Simulation summary

Q: What does DD-PBE0 on HSE06 geometries give for a substitutional W dopant in germanium-I (at the measured lattice, charge 0, spin 1, about Td symmetry, nucleus: W with 4 Ge at 2.48 Å, part of the defect and with the most spin) (remark: transition-metal guests' couplings missed their lab check; the orbital term is left out, and may be large; the isotropic part lacks core polarization)?
A: The axial hyperfine parameter b for ¹⁸³W (with A∥ = a + 2b) is 0.00 MHz.

Q: What does rev-vdW-DF2 give for SiCl2/SiCl-covered δ-Ni2Si(100) (b < a < c, Ni-terminated, 5.7 SiCl/nm²) (in-plane cell area 1.05 nm²) (remark: the layer rearranges into a higher form than its reference, and a lower one may exist)?
A: The minimum adsorbate–surface Cl–Ni distance is 2.31 angstrom, the minimum adsorbate–surface Si–Ni distance is 2.19 angstrom and the longest Cl-Si bond length in the adsorbate is 2.20 angstrom.

Task: estimate the HSE06 on r2SCAN+rVV10 geometries result for V-substituted TiO2 (rutile phase, 4 V replacing Ti, 1 Ti vacancy, 16 f.u. cell) (most stable configuration found, fully relaxed cell, C2 symmetry) (remark: not checked against measurements).
Answer: theoretical energy gap 2.81 eV

Task: estimate the PBEsol (partly with r2SCAN force constants) + T-matrix and Boltzmann transport result for a Gd-for-Ga substitution in beta-gallium oxide (1 × 10²⁰ charge-neutral defects per cm³ on octahedral gallium sites, mean over crystal directions) (remark: the same calculation in r2SCAN missed its lab check).
Answer: phonon thermal conductivity at 300 K with mean free paths limited to 20 nm by boundary scattering 4.94 W/m-K, phonon thermal conductivity at 300 K with mean free paths limited to 100 nm by boundary scattering 7.18 W/m-K and phonon thermal conductivity at 300 K with mean free paths limited to 1000 nm by boundary scattering 10.1 W/m-K

Q: What does LC-ωPBE-D3(BJ)/SMD//B3LYP-D4 give for the aqueous oxidation of the Si-C bond of SiF3-CH2SiH3 (a cluster model of SiC or SiCO) by H2SO5 (3 further explicit waters, etchant at 1 mol/L, its parts already together, multistep oxidation) (remark: this method missed its lab check; B3LYP-D4 and ωB97M-V disagree, so the saddle may be misplaced)?
A: The ΔG‡ at 25 °C (maximum rise in G from the reactants or any prior minimum) is 167.2 kJ/mol and the per-bond log10 TST rate (rate in s⁻¹) for 1 M preassociated etchant at T = 25 °C is -16.5.

Task: estimate the ωB97X-V result for an intermediate in the gas-phase exchange of ligands between WOF4 and Al(C2H5)3 to give WO(C2H5)F3 and Al(C2H5)2F (spin singlet, original and newly formed bonds coexisting).
Answer: d(Al–F) for the bond formed by the reaction 1.88 angstrom and Al-F Mayer bond order (bond formed by the reaction) 0.45

Task: estimate the PBEsol on HSE06 geometries result for an Al-for-Si substitution paired with N on the O site in Si2N2O (disilicon dinitride oxide) in Cmc2_1, No. 36 (charge 0, spin 1, about C1 symmetry, nucleus: Al with 4 N at 1.78 to 1.88 Å, part of the defect, 1.88 Å from the atom with the most spin) (remark: the isotropic part lacks core polarization).
Answer: ²⁷Al isotropic hyperfine coupling constant -17.8 MHz and ²⁷Al anisotropic hyperfine constant b (A∥ = a + 2b) 0.95 MHz

Q: What does r2SCAN meta-GGA give for a Ga atom (bonded to 4 O; 3.91 Å from the defect) at interstitial H (charge -1; as H on metal; nearest metals Zn at 1.6 Å, Zn at 1.8 Å, Ga at 3.1 Å, Ga at 3.1 Å and Zn at 3.3 Å) in Ga-Zn-O in the amorphous phase (Ga:Zn at. ratio 1:1) (remark: such values missed their lab check; a learned potential made the glass; usually not the lowest form at this charge; the sign means little, as η is near 1)?
A: The ⁷¹Ga C_Q is 13.7 MHz and the ηQ is 0.94.

Q: What does DD-PBE0 on HSE06 geometries give for a substitutional Pt dopant paired with a substitutional Sn dopant in diamond cubic silicon in Fd-3m, No. 227 (charge +1, spin 1/2, about Cs symmetry, nucleus: Si with 3 Si at 2.33 to 2.36 Å and 1 Sn at 2.55 Å, 6.22 Å from the atom with the most spin) (remark: the isotropic part lacks core polarization)?
A: The Fermi-contact hyperfine coupling a for silicon-29 is -9.01 MHz and the ²⁹Si dipolar hyperfine coupling T (A∥ = a_iso + 2T) is -4.55 MHz.

Task: estimate the PBEsol on HSE06 geometries result for a Cu-for-Zn substitution paired with a Na-for-Zn substitution in wurtzite zinc oxide (charge -1, spin 1/2, about Cs symmetry, nucleus: Na with 4 O at 2.18 to 2.22 Å, part of the defect, 3.11 Å from the atom with the most spin).
Answer: ²³Na quadrupolar coupling constant CQ -0.47 MHz and spin density integrated over the atom's Voronoi cell 0.003 electrons

Task: estimate the r2SCAN on HSE06 geometries result for a Si-for-B substitution paired with H in an interstitial position in c-boron nitride (charge +1, spin 1/2, about C3v symmetry, nucleus: N with 4 B at 1.57 Å, 3.16 Å from the atom with the most spin, mean of 3 alike) (remark: this charge is never the stable one).
Answer: e²Qq/h (¹⁴N) 0.24 MHz and spin density integrated over the atom's Voronoi cell 0.002 electrons

Task: estimate the r2SCAN ΔSCF on r2SCAN+rVV10 geometries result for a surface Mo atom (bonded to 10 Mo, and to Cl of the adsorbate; level with the adsorbate-free surface's top heavy atom; one of 3 alike) beside intact adsorbed WOCl4 on clean Mo(110) (coverage 0.89 × 10¹⁴ cm⁻²) (remark: its lab check passed, but had no case like this; partly dissociated, with a bond stretched by over 18%; at best metastable, as a reacted form is lower).
Answer: BE(Mo 3d5/2) relative to the Fermi edge with single-line experimental calibration 227.80 eV, Mo 3d5/2 relative binding energy (substrate line set to zero) -0.10 eV, ΔBE_initial(Mo 3d5/2) vs. substrate peak 0.02 eV and core-hole screening contribution to the Mo 3d5/2 BE shift relative to the substrate signal -0.12 eV

Task: estimate the optB88-vdW on rev-vdW-DF2 geometries result for an ordered monolayer of the carboxylic acid C13H26O2 (R-COOH → RCOO* + ½ H2, R = dodecyl) on clean Pt(111) (molecules packed at 4.28 per nm², 2 to a cell) (remark: not checked against measurements).
Answer: SAM formation energy per molecule vs the unfunctionalized surface and gas-phase precursor (negative if exothermic) -1.69 eV

Task: estimate the r2SCAN-D4/SMD//B3LYP-D4 result for the aqueous cleavage of the Sc-O bond of ScCl2(H2O)-OSc(OH)2(H2O) (a cluster model of Sc2O3) by F⁻ (3 further explicit waters, etchant at 1 mol/L, an alternative to the lowest path found, a path on which the metal first binds the new group) (remark: this method missed its lab check; the metal has fewer neighbors than in many solids, so may react far more easily than its film; the metal may hold too few waters; ωB97M-V's barriers on metals are below measured ones; forms with a further bridge, which can be much lower, were left out).
Answer: ΔG‡ at 25 °C (maximum rise in G from the reactants or any prior minimum) 50.7 kJ/mol

Q: What does ωB97M-V/SMD//B3LYP-D4 give for water attack on cluster-modeled SiGe (Si(OH)3-Ge(SiH3)3) with Si-Ge bond rupture in aqueous solution (pure water, 3 explicit water molecules added, via the associative pathway) (remark: this method missed its lab check)?
A: The G_rel of the reactant complex (RC) at 25 °C, with the infinitely separated reactants set to zero is 4.5 kJ/mol, the relative Gibbs energy of intermediate 1 (adduct, 25 °C, separated reactants = 0) is 56.5 kJ/mol, the free energy of the second transition state (Si–Ge bond breaking and hydrogen transfer) with respect to the isolated reactants at 25 °C is 64.6 kJ/mol, the ΔG(separated reactants → Int2) at 25 °C, with the bond cleaved and a new substituent on the central atom is 31.1 kJ/mol and the Gibbs free energy change from the separated reactants to the product complex at 25 °C is -70.3 kJ/mol.

Q: What does PBEsol ΔSCF on r2SCAN+rVV10 geometries give for an F atom (bonded to 3 W of the surface) of reacted CF2 (split into CF (on W) and F (on W)) on clean W(110) (coverage 0.88 × 10¹⁴ cm⁻²) (remark: not checked against measurements; other products may be lower)?
A: The F 1s BE shift (after adding the work function of the surface without adsorbates, reference: F attached to C in CF2 vapor) is -5.66 eV.

Q: What does rev-vdW-DF2 give for SiH3N(CH3)2* splitting into N(CH3)2* and SiH3* on the (111) facet of C54-TiSi2, Si-terminated, with 1.7 C6H6 per nm² preadsorbed (in-plane cell area 1.82 nm²) (remark: the barrier may be too high, as the path starts above the reactants' lowest state)?
A: The dTS(N-Si), breaking bond is 2.42 angstrom, the magnitude of the imaginary frequency at the transition state in the rigid-slab approximation is 69 cm^-1, the total net Bader charge of the adsorbed species in the TS geometry is -0.79 e and the zero-point energy correction to the forward activation energy is 0.00 eV.

Q: What does PBEsol ΔSCF on r2SCAN geometries give for Sr on Ga's site in wurtzite GaN in P63mc (charge -1, atom: N with 3 Ga at 1.88 Å and 1 Sr at 2.33 Å, 2.3 Å from the defect) (remark: such values missed their lab check)?
A: The N 1s BE shift vs. pristine crystal is -1.39 eV.

Task: estimate the r2SCAN meta-GGA result for dissolved Re in Al3Sc in Pm-3m (rich limits set by the pure elements or spontaneous vacancies, ignoring other compounds) (remark: this method missed its lab check).
Answer: activation energy for Al-vacancy-mediated diffusion at equilibrium under Al-rich conditions, referenced to the most stable site 3.93 eV and Sc-rich equilibrium activation enthalpy of diffusion via V_Al, with its most stable site as the zero of energy 3.28 eV

Q: What does rev-vdW-DF2 give for SiH3SiH2SiH2(ads) on NiSi2(111) (Si-term., 5.2 CH2CHCH2/nm² preadsorbed) (in-plane cell area 1.15 nm²) (remark: this method missed its lab check on clean surfaces; the surface itself rearranges; the layer has a lower arrangement that the search missed; the search may have missed a lower arrangement of the layer)?
A: The ΔE_form (ref. SiH4(g) and H2(g)) is 0.10 eV.

Task: estimate the PBE0-D3(BJ)//ωB97X-D3(BJ) result for the gas-phase dissociative electron attachment e⁻ + La(NH2)(OiPr)2 → La(NH2)(OiPr) + OiPr⁻ (remark: not checked against measurements).
Answer: thermodynamic energy threshold E_thr at 0 K 2.92 eV

Task: estimate the r2SCAN on r2SCAN+rVV10 geometries result for the adsorbed product of the step AlMe3 → AlMe2* + Me* on bare Co(0001) (coverage 1.19 per nm²) (remark: the product may have lower forms).
Answer: electron work function (EWF) with adsorbate 4.51 eV

Task: estimate the r2SCAN meta-GGA result for a Zn atom (bonded to 4 O; 3.11 Å from the defect) at an O vacancy holding one H (charge +1; as H on metal; the missing O was bonded to 2 In and 2 Zn; nearest metals In at 1.9 Å, Zn at 2.0 Å, Zn at 2.2 Å, In at 3.0 Å and Ga at 3.0 Å) in amorphous In-Ga-Zn oxide (In:Ga:Zn = 1:1:4) (remark: such values missed their lab check; a learned potential made the glass).
Answer: C_Q(⁶⁷Zn) 16.1 MHz and ηQ 0.73

Task: estimate the transition-state theory on HSE06-D3(BJ)//r2SCAN+rVV10 with a CCSD(T) cluster correction result for the reaction O-GeCl3* + H2O → O-GeCl2(OH)* + HCl (co-reactant's ligand exchange; following O-H* + GeCl4 → O-GeCl3* + HCl; the grafted Ge is bonded to one O of the surface) on (101) surface of α-cristobalite SiO2 with 4.9 Q³ silanols per nm² (in-plane supercell area of 1.63 nm²) (remark: r2SCAN+rVV10 missed its lab check on barriers).
Answer: log10(r/s⁻¹) per free site from the gas at 1 Torr and 100 °C -4.2, log10(r/s⁻¹) per free site from the gas at 1 Torr and 200 °C -3.3, log10(r/s⁻¹) per free site from the gas at 1 Torr and 300 °C -2.7, log10(r/s⁻¹) per free site from the gas at 1 Torr and 400 °C -2.3, log10(k/s⁻¹) from the adsorbed state at 100 °C -2.4 and log10(k/s⁻¹) from the adsorbed state at 200 °C 0.4